ZrNb2Fe5 (R-3m); DFT-r2SCAN; density 7.98 g/cm³; cohesive energy 5.25 eV/atom; states at Fermi level 0.751 per eV per atom
hexagonal Tl2MoO6 (P63/mcm, hexagonal); DFT-r2SCAN; density 8.62 g/cm³; energy above competing phases 246 meV/atom; cohesive energy 4.10 eV/atom
tetragonal LiSr2FeN2 (P42/mnm, tetragonal); DFT-r2SCAN; density 4.05 g/cm³; energy above competing phases 1 meV/atom; cohesive energy 3.87 eV/atom
monoclinic In2MoO5 (P21/c, monoclinic); r2SCAN+U; density 6.94 g/cm³; energy above competing phases 78 meV/atom
Y2TaTe5 (P-1); r2SCAN+rVV10; density 6.34 g/cm³; energy above competing phases 64 meV/atom; cohesive energy 4.84 eV/atom; states at Fermi level 0.36 per eV per atom
monoclinic KBaMnFeVO5(PO4) (C2/m, monoclinic); r2SCAN+U; density 3.69 g/cm³
Ni4AlGeO8 (R3m); r2SCAN+U; density 5.61 g/cm³; energy above competing phases 60 meV/atom
tetragonal ordered Cd0.5Zn0.5SnSb2 (I-4, tetragonal); r2SCAN+rVV10; density 5.73 g/cm³; energy above competing phases 4 meV/atom; cohesive energy 2.70 eV/atom
tetragonal Mn3CoP3 (P4/nmm, tetragonal); r2SCAN+rVV10; density 5.60 g/cm³; energy above competing phases 105 meV/atom; cohesive energy 4.24 eV/atom; states at Fermi level 0.41 per eV per atom
Ti4Mn4N (R-3m); DFT-PBEsol; density 6.44 g/cm³; energy above competing phases 40 meV/atom; states at Fermi level 0.90 per eV per atom
rhombohedral aluminum fluoride (R3, rhombohedral); DFT-r2SCAN; density 2.31 g/cm³; energy above competing phases 227 meV/atom; cohesive energy 5.20 eV/atom [lab value: AlF3 (R-3c): density 3.18 g/cm³, cohesive energy 2067.5 kJ/mol (298.15 K, enthalpy of atomisation at 298 K)]
tetragonal ordered K0.5Na0.5Ba0.5Sr0.5Ir3Ge3 (P4mm, tetragonal); DFT-r2SCAN; density 9.25 g/cm³; energy above competing phases 14 meV/atom; cohesive energy 5.07 eV/atom; states at Fermi level 0.26 per eV per atom
tetragonal SiTeO5 (I-4, tetragonal); r2SCAN+rVV10; density 5.24 g/cm³; energy above competing phases 78 meV/atom; cohesive energy 4.89 eV/atom
orthorhombic TiMo3Sn2 (Pmm2, orthorhombic); DFT-r2SCAN; density 7.39 g/cm³; energy above competing phases 103 meV/atom; cohesive energy 4.71 eV/atom; states at Fermi level 0.58 per eV per atom
monoclinic Fe3GaO4F4 (P21/m, monoclinic); r2SCAN+U; density 4.84 g/cm³; energy above competing phases 20 meV/atom
orthorhombic Sr2NiGa5Si (Pmmn, orthorhombic); DFT-r2SCAN; density 5.64 g/cm³; energy above competing phases 40 meV/atom; cohesive energy 3.51 eV/atom; states at Fermi level 0.34 per eV per atom
triclinic ZnAlPO (P1, triclinic); r2SCAN+rVV10; density 3.79 g/cm³; energy above competing phases 98 meV/atom; cohesive energy 4.49 eV/atom
tetragonal Mg5Se3 (P4/nmm, tetragonal); r2SCAN+rVV10; density 3.52 g/cm³; energy above competing phases 36 meV/atom; cohesive energy 3.22 eV/atom; states at Fermi level 0.11 per eV per atom
tetragonal Sn2GeO4 (I4/mcm, tetragonal); r2SCAN+rVV10; density 5.92 g/cm³; energy above competing phases 304 meV/atom; cohesive energy 4.57 eV/atom
Ga2TiO4Se (Pnma); r2SCAN+U+rVV10; density 5.15 g/cm³; energy above competing phases 58 meV/atom
triclinic Ge5C2F2 (P1, triclinic); r2SCAN+rVV10; density 4.36 g/cm³; energy above competing phases 89 meV/atom; cohesive energy 4.82 eV/atom; states at Fermi level 0.01 per eV per atom
hexagonal YPdPt6Al4 (P-6m2, hexagonal); DFT-r2SCAN; density 12.68 g/cm³; energy above competing phases 101 meV/atom; cohesive energy 5.75 eV/atom; states at Fermi level 0.27 per eV per atom
orthorhombic CaCdSe2 (Pnma, orthorhombic); DFT-r2SCAN; density 4.37 g/cm³; energy above competing phases 136 meV/atom; cohesive energy 3.46 eV/atom
hexagonal HfMo4C5 (P63/mmc, hexagonal); DFT-r2SCAN; density 9.66 g/cm³; energy above competing phases 37 meV/atom; cohesive energy 7.01 eV/atom; states at Fermi level 0.17 per eV per atom